Calculated properties

Calculations on the gas-phase dissociation Nb(NtBu)Br2 → Nb(NtBu)Br + Br with r2SCAN-D4//ωB97X-D3(BJ) (remark: not checked against measurements) yield a dissociation energy at 0 K of 4.37 eV.